Computed values

| Compound | Symmetry | System | Theory | Remark | Energy relative to the P6̄m2 ordering with 30% unlike pairs [meV/atom] |
|---|---|---|---|---|---|
| NbSSe | P6̄m2, no. 187 | P6̄m2 configuration, 5% heteroatomic pairs | DFT-LDA | doubtful: it includes the strain energy of another functional's geometry | -2.734 |